Compound  Space group  Case  Functional  Remark  Result
Nb4AlC2  P63/mmc  neutral C vacancy  r2SCAN  -  M_tot(with vacancy) − M_tot(pristine) 0.00 μ_B
CoLiP2O7  P2_1/c, No. 14  -  r²SCAN+U  -  maximum on-site magnetic moment 2.98 μ_B; volume magnetization μ_0M 0.00 T; ferromagnetic stabilization energy relative to the lowest competing magnetic order -5 meV per magnetic atom
Be2Ir2Mg  P4/mbm, No. 127  (210)-oriented surface  r2SCAN  -  WF 4.18 eV
LaTiNbO6  Pna21  -  r²SCANh  -  calculated band gap 4.24 eV
ZrHf2LuC2N2  Pmma, No. 51  -  r2SCAN  -  magnetic moment 0.00 μB/atom
AlSi2C2N  P6_3mc, No. 186  Cu interstitial defect  r²SCAN, against HSE06's band edges  -  donor ionization energy 1.03 eV; trap depth of the deepest defect level, relative to the nearest band edge 1.03 eV
Au2Na8Te5Cl30  P-1, No. 2  -  r²SCAN+rVV10  -  volume per atom 26.5 Å3/atom
NbIrBa2O6  P6_3mc, No. 186  substitutional K impurity at the Ba site  the study of a defect (r²SCAN, against HSE06's band edges, with one trapped carrier's self-interaction removed)  -  energy of formation of the defect with the Fermi energy at the gap centre, in the growth limit that favours it -1.00 eV
Sr3NaSiS3  P-1, No. 2  (001)-oriented surface  r2SCAN  may be polar  surface formation energy 0.61 J/m²
LiAsTeO6  P42nm  -  r2SCAN  -  calculated band gap 1.51 eV
Al9InMg5Te20  I-4, No. 82  -  r²SCAN+rVV10  -  shear elastic modulus 17 GPa; Young's modulus 44 GPa
InCdPS  R3m, No. 160  -  HSE06+D3  -  formation energy from the elements -0.51 eV per atom
SrMnGe  P4/nmm  (001) surface  r2SCAN  on (001), C next to Sr, H to Ge and Sr  dissociation barrier of adsorbed CH4 (r2SCAN) 1.35 eV; r2SCAN activation energy for CH4 dissociation from the gas phase 1.25 eV; energy of the CH4 dissociation transition state with the r2SCAN functional 1.25 eV
BeBaSiO2F4  P2_1, No. 4  -  HSE06  -  calculated band gap 7.58 eV
Ti9O2N8  R-3m, No. 166  -  r2SCAN  -  volume per atom 9.9 Å3/atom
Hg2In8SnSe3S13  Cm  -  r²SCAN+rVV10  -  magnetic moment 0.00 μB/atom
RuLiO3  C2/m, No. 12  -  r2SCAN  -  volume per atom 11.0 Å3/atom
Au2Mn3MgTe12  P2_1, No. 4  -  r2SCAN  -  volume per atom 28.2 Å3/atom
Sn7HgS8  Pmc2_1, No. 26  -  r²SCAN+rVV10  -  magnetic moment 0.00 μB/atom
GaHg2Ta  P4/mmm, No. 123  (100)-oriented surface  r2SCAN  -  WF 3.59 eV
Ti4ZnN3  P6_3/mmc, No. 194  -  r2SCAN  -  shear elastic modulus 126 GPa; Young's modulus 312 GPa
Bi7SbO12  Pm, No. 6  -  r2SCAN  -  volume per atom 17.0 Å3/atom
cadmium silicon diarsenide  Pna2_1, No. 33  -  r2SCAN  -  magnetic moment 0.00 μB/atom
Rh2SmGe2  I4/mmm, No. 139  -  r2SCAN  -  volume per atom 17.8 Å3/atom
CoHPO3·H2O  Ama2, No. 40  -  r²SCAN+U+rVV10  -  magnetic moment 0.00 μB/atom
MgAl2GeP4  I-4  -  HSE06  -  calculated smallest direct gap 2.12 eV; calculated E_g (with SOC) 1.94 eV
TiNb3Al8  I4/mmm  -  r2SCAN  -  formation energy from the elements -0.43 eV per atom
Cu7Pt12Pd12Ir  P4/mmm, No. 123  -  r2SCAN  -  shear elastic modulus 69 GPa; Young's modulus 186 GPa
Sn4Pt3Se4  P1, No. 1  -  r2SCAN  -  shear elastic modulus 36 GPa; Young's modulus 91 GPa
Ta31Sb4Se5  P4, No. 75  -  r2SCAN  -  magnetic moment 0.00 μB/atom
AcBO3  P2_1/m, No. 11  -  r2SCAN  -  formation energy from the elements -3.35 eV per atom
platinum(II) sulfate  P4_2/m, No. 84  -  r2SCAN  -  density 5.86 g cm⁻³; energy above the lowest-energy combination of other phases -32 meV per atom; cohesive energy (E_coh) 4.32 eV per atom